DFT results

crystal & space group & case & method & result & observed \\
\hline
AlCd2AgS4 & No. 121 & - & r²SCAN+rVV10 & crystallographic density Dx 4.41 g/cm3; E_compound − E_competing phases 0 meV atom⁻¹; cohesive energy per atom 3.58 eV atom⁻¹ & - \\
Mo2ScO6(211) & No. 136 & - & r²SCAN & vacuum work function 4.61 eV & - \\
WZr3N4 & No. 221 & - & r²SCAN & total magnetic moment per atom 0.06 Bohr magnetons per atom & - \\
ordered CdSnAs0.5P1.5 & No. 5 & - & G0W0 with spin-orbit coupling & calculated band-gap energy 0.84 eV & - \\
CrLiS2 & No. 164 & - & r²SCAN & total magnetic moment per atom 0.00 Bohr magnetons per atom & - \\
MgFePt6 & P4/mmm & u: 5.6, double counting: fixed, bands: pbesol, kelvin: 600 & PBEsol+DMFT at 600 K with U = 5.6 eV and a fixed double counting, paramagnetic & calculated paramagnetic-phase band gap from dynamical mean-field theory 0.0 eV; largest long-time local moment (z component, paramagnetic DMFT) 2.90 μB; largest single-axis instantaneous local moment from dynamical mean-field theory 3.05 μB & - \\
Zn2GeS4(101) & No. 31 & - & r²SCAN & surface energy 0.38 J m⁻² & - \\
Be15Co8Hf6 & No. 160 & - & r²SCAN & bulk modulus B 147 GPa & - \\
B2 TiAl & Pm-3m & double counting: fixed, bands: r2scan, kelvin: 600 & r²SCAN+DMFT at 600 K with a fixed double counting, paramagnetic & calculated paramagnetic-phase band gap from dynamical mean-field theory 0.0 eV; effective mass enhancement from dynamical mean-field theory 1.20; DMFT Sommerfeld coefficient per mole of formula units 5.3 mJ/(mol K²); long-time local moment from DMFT 0.19 μB; DMFT local moment μ_loc (instantaneous) 1.609 μB & TiAl (phase not stated): band gap = 0 eV (metallic, no gap) \\
Rb2TeSe2 & No. 36 & - & the RPA on a reaction (on r²SCAN's orbitals) & ΔE (RPA) for Se(s) loss 0.64 eV per Se atom & - \\
Mo3CoB3 & Cmcm & - & r²SCAN+DMFT at 600 K with a fixed double counting, paramagnetic & calculated paramagnetic-phase band gap from dynamical mean-field theory 0.0 eV; effective mass enhancement from dynamical mean-field theory 1.17; DMFT Sommerfeld coefficient per mole of formula units 7.5 mJ/(mol K²); DMFT local moment μ_loc (instantaneous) 1.718 μB; long-time local moment from DMFT 0.11 μB & - \\
Pd3RaP2(40-1) & No. 12 & - & r²SCAN & vacuum work function 3.94 eV & - \\